Simulation summary

compound	symmetry	system	method	remark	result	measured
ScZn3P3	R3m	-	HSE06	-	calculated bandgap energy 0.7 eV	-
Zr2Se3	R3m	-	r2SCAN+D4	the magnetic order is undecided	maximum local magnetic moment 0.36 μB; net magnetization 0.17 T; unsigned degree of spin polarisation at E_F 37 %; FM stabilisation energy against the most favourable competing order 2 meV per magnetic atom	-
CaRh2P2	I4/mmm	wavelength: 800, thickness: 10	PBEsol, from the optical spectrum	-	Drude plasma frequency 3.13 eV	-
yttrium dioxymonocyanamide (Y2O2(CN2))	P-3m1	-	r²SCAN	-	heat of formation -2.4 eV/atom	-
TiSiSe4	Cmcm	-	r2SCAN+rVV10	-	volume per atom 23 Å³/atom	-
ThAsBr	Pmmn	-	r2SCAN+rVV10	-	E_exf 15.4 meV Å⁻²	-
disodium tellurate (Na2TeO4)	Imma	-	r²SCAN	-	heat of formation -1.5 eV/atom	Na2TeO4 (phase not stated): formation enthalpy = -1.8814 eV/atom (298 K)
SmAuS2	R-3m	-	r²SCAN	4f levels left out	calculated bandgap energy 2.1 eV	-
K2Pb2O3	I213	-	an optimally tuned hybrid with spin-orbit coupling	-	calculated bandgap energy 2.1 eV	-
cubic rubidium magnesium hydride	-	-	r²SCAN	-	net spin moment 0.0 μB/atom	-
LiTiB4	P6/mmm	-	r²SCAN	-	heat of formation -0.6 eV/atom	-
Pr4O5Se	Pm	-	r²SCAN	-	volume per atom 18 Å³/atom	-